Simulation summary

crystal & symmetry & method & result \\
\hline
NaH4I & Immm & r2SCAN+rVV10 & CB effective mass m_n* within the layers 0.64 m₀; electron effective mass for density of states calculations 1.2 m₀; effective conduction band density of states (300 K) 3.1e+19 cm⁻³; energy separation between the two lowest conduction bands 0.55 eV; hole effective mass m_h* 1.1 m₀; effective mass of holes within the layers 0.74 m₀ \\
Zn(AsF6)2 & P-1 & r2SCAN+rVV10 & CB effective mass m_n* within the layers 0.69 m₀; electron effective mass for density of states calculations 0.76 m₀; effective conduction band density of states (300 K) 1.7e+19 cm⁻³; energy separation between the two lowest conduction bands 1.30 eV; hole effective mass m_h* 8.5 m₀; effective mass of holes within the layers 8.9 m₀ \\
LaSe2I2 & P-1 & r2SCAN+rVV10 & CB effective mass m_n* within the layers 3.9 m₀; electron effective mass for density of states calculations 9.7 m₀; effective conduction band density of states (300 K) 7.6e+20 cm⁻³; energy separation between the two lowest conduction bands 1.35 eV; hole effective mass m_h* 3.6 m₀; effective mass of holes within the layers 4.4 m₀ \\
VScCl6 & C2/c & r2SCAN+U+rVV10 & CB effective mass m_n* within the layers 5.4 m₀; electron effective mass for density of states calculations 6.3 m₀; effective conduction band density of states (300 K) 4e+20 cm⁻³; energy difference from the first conduction band to the next with the same spin 1.13 eV; hole effective mass m_h* 15 m₀; effective mass of holes within the layers 10 m₀ \\
C9H6DyN3O7 & P-1 & r2SCAN+rVV10 & CB effective mass m_n* within the layers 4.2 m₀; electron effective mass for density of states calculations 5.4 m₀; effective conduction band density of states (300 K) 3.1e+20 cm⁻³; energy separation between the two lowest conduction bands 0.18 eV; hole effective mass m_h* 9.6 m₀; effective mass of holes within the layers 16 m₀ \\
NbSe2Br2 & P-1 & r2SCAN+rVV10 & CB effective mass m_n* within the layers 1.0 m₀; electron effective mass for density of states calculations 2.7 m₀; effective conduction band density of states (300 K) 1.1e+20 cm⁻³; energy separation between the two lowest conduction bands 0.58 eV; hole effective mass m_h* 2.2 m₀; effective mass of holes within the layers 3.6 m₀ \\
C14H10CdN6S2 & P-1 & r2SCAN+rVV10 & CB effective mass m_n* within the layers 2.2 m₀; electron effective mass for density of states calculations 4.2 m₀; effective conduction band density of states (300 K) 2.2e+20 cm⁻³; energy separation between the two lowest conduction bands 0.82 eV; hole effective mass m_h* 1.2 m₀; effective mass of holes within the layers 0.98 m₀ \\
Cu(O2)F3 & P2/m & r2SCAN+rVV10 & CB effective mass m_n* within the layers 2.3 m₀; electron effective mass for density of states calculations 11 m₀; effective conduction band density of states (300 K) 9.4e+20 cm⁻³; energy difference from the first conduction band to the next with the same spin 0.01 eV; hole effective mass m_h* 9.8 m₀; effective mass of holes within the layers 12 m₀ \\
AsTeSe & C2/m & r2SCAN+rVV10 & CB effective mass m_n* within the layers 0.44 m₀; electron effective mass for density of states calculations 0.39 m₀; effective conduction band density of states (300 K) 6.1e+18 cm⁻³; energy separation between the two lowest conduction bands 0.50 eV; hole effective mass m_h* 0.24 m₀; effective mass of holes within the layers 0.20 m₀ \\
CuAlTe2 & Pm & r2SCAN+rVV10 & CB effective mass m_n* within the layers 0.55 m₀; electron effective mass for density of states calculations 0.67 m₀; effective conduction band density of states (300 K) 1.4e+19 cm⁻³; energy separation between the two lowest conduction bands 0.45 eV; hole effective mass m_h* 0.41 m₀; effective mass of holes within the layers 0.33 m₀ \\
C12H6F2N2O4Zn & Fdd2 & r2SCAN+rVV10 & CB effective mass m_n* within the layers 8.4 m₀; electron effective mass for density of states calculations 11 m₀; effective conduction band density of states (300 K) 9.4e+20 cm⁻³; energy separation between the two lowest conduction bands 0.00 eV; hole effective mass m_h* 14 m₀; effective mass of holes within the layers 13 m₀ \\
FeCo5O12 & C2/m & r2SCAN+U+rVV10 & CB effective mass m_n* within the layers 1.9 m₀; electron effective mass for density of states calculations 2.6 m₀; effective conduction band density of states (300 K) 1e+20 cm⁻³; energy difference from the first conduction band to the next with the same spin 0.13 eV; energy distance to the bottom of the conduction band of opposite spin 0.34 eV; hole effective mass m_h* 3.1 m₀ \\